compound; space group; method; result
rhombohedral Y3Fe2Co7; R-3m; r²SCAN; "Drude plasma frequency 3.04 eV; root-mean-square Fermi velocity 2.92 ×10⁵ m/s; electrical resistivity times electron MFP 18.2 ×10⁻¹⁶ Ω m²; ωp,min 2.97 eV; largest intraband plasma frequency 3.17 eV; ρλ product along the best axis 16.4 ×10⁻¹⁶ Ω m²"
trigonal Mg7Ga2; P-31m; r²SCAN; "imaginary part of the interband dielectric function at 0.5 eV 162; imaginary part of the interband dielectric function at 0.75 eV 114; imaginary part of the interband dielectric function at 1 eV 67; imaginary part of the interband dielectric function at 1.25 eV 42; imaginary part of the interband dielectric function at 1.5 eV 31; imaginary part of the interband dielectric function at 2 eV 16"
tetragonal Ca6Al2N; I4/mmm; r²SCAN; "magnetization 0.078 T; Fermi-level spin polarization 16 %"
monoclinic neptunium pentafluoride (NpF5); C2/c; r2SCAN+rVV10 shifted to the HSE06 gap; "long-wavelength index of refraction 1.61; ε∞ 2.58; refractive index at 589 nm 1.62; long-wavelength refractive-index anisotropy 0.133; birefringence Δn at 589 nm 0.136; Abbe no. 45"